First-principles data

Mo(110) with an ordered (2×1) O adlayer in triply coordinated sites at θ = 1/2, reaction Si2Cl6 → SiCl3* + SiCl3* (dissociative adsorption; SiCl3 = trichlorosilyl), 1.12 nm² supercell; RPBE//r2SCAN+rVV10 (remark: not checked against measurements); reaction energy ΔE, separated reactants → product: 0.57 eV
CH3O(ads) → HCHO(ads) + H(ads) on the Ru(0001) surface; rev-vdW-DF2 (remark: not checked against measurements); reaction energy with each species adsorbed separately: -0.02 eV
4H-SiC(0001) with bilayer-height steps and H termination away from the reaction site, reaction SiH2(g) → SiH2* (addition to dangling bonds; one Si atom bonds to the bare site) at a bare C atom at a step's edge, H on an adjacent C, 2.62 nm² surface cell; rev-vdW-DF2//r2SCAN+rVV10 (remark: not checked against measurements; a structure isn't fully relaxed); reaction energy ΔE, separated reactants → product: -3.00 eV
amorphous Al2O3 with 7.2 OH per nm², reaction C3H9OSi* + H2 → C3H10OSi + H* at a full inhibitor layer of chlorotrimethylsilane (bound by SiMe3Cl + H* → SiC3H9* + HCl; 2.7 per nm²), 1.11 nm² cell; optB88-vdW//r2SCAN+rVV10 (remark: r2SCAN+rVV10 missed its lab check on layers' densities and losses; one patch of a glass that a learned potential made; other bonds change too; the slab has a lower form); reaction energy from the separated reactants to the adsorbed products: 1.09 eV; E(separated products) − E(separated reactants): 2.43 eV; by-product desorption energy: 1.35 eV
the reaction CH3NC* → CH2NC* + H* on Ir(111); optB88-vdW//rev-vdW-DF2 (remark: not checked against measurements); reaction energy with each species adsorbed separately: 0.24 eV
reaction AlCpCl2* → AlCpCl* + Cl* on Al-terminated Al3Ti(110); RPBE//rev-vdW-DF2 (remark: this method puts whole depositions too far uphill); reaction energy with each species adsorbed separately: 0.06 eV
amorphous Ta2O5 network, reaction Ta-O + NH3 → Ta-NH2 + H-O of one molecule with one Ta-O bond, for one representative 2.02 Å Ta–O bond, attacked Ta coordinated by 6 O, leaving O by 2 Ta, Ta–O–Ta angle 167°; r2SCAN+rVV10 (remark: this method missed its lab check on reaction energies; a learned potential made the glass; other bonds change too; the search is unsure in glasses with a metal; the attacked bond doesn't fully break); reaction energy ΔE referenced to the isolated molecule and the bare glass, negative if favorable: 0.75 eV
bare Pt(111), reaction [C6H15O3Si]* + Hf(NMe2)4 → NMe2* + [C6H15O3Si]Hf(NMe2)3* (Hf(NMe2)4 = tetrakis(dimethylamido)hafnium) at a full inhibitor layer of trimethoxy(propyl)silane (bound by Si(nPr)(OMe)3 → SiC6H15O3* + ½ H2; 1.8 per nm²), 1.67 nm² cell; r2SCAN+rVV10 (remark: not checked against measurements); reaction energy from the separated reactants to the adsorbed products: -0.18 eV
the reaction HI* → H* + I* on Si-terminated NiSi2(111); optB88-vdW//rev-vdW-DF2 (remark: not checked against measurements); reaction energy with each species adsorbed separately: -1.43 eV
C2H6* → C2H5* + H* on Al/Ni-terminated NiAl(110); optB88-vdW//rev-vdW-DF2 (remark: not checked against measurements); reaction energy with each species adsorbed separately: 0.70 eV
non-crystalline HfO2 with 6.7 surface OH groups per square nanometer, reaction O-H* + Hf(MeCp)2Me2 → O-Hf(MeCp)Me2* + MeCpH (Hf(MeCp)2Me2 = dimethylbis(methylcyclopentadienyl)hafnium), surface cell area 1.19 nm²; ωB97M-V//r2SCAN+rVV10 (remark: not checked against measurements; one patch of a glass that a learned potential made); reaction energy from the separated reactants to the adsorbed products: -1.16 eV; E(separated products) − E(separated reactants): -0.35 eV; by-product desorption energy: 0.81 eV
reaction Cu(cyclo[CCHCHCHCH])(P(CH3)3)* → Cu(P(CH3)3)* + cyclo[CCHCHCHCH]* on Cu(111); RPBE//rev-vdW-DF2 (remark: this method puts whole depositions too far uphill); reaction energy with each species adsorbed separately: 0.63 eV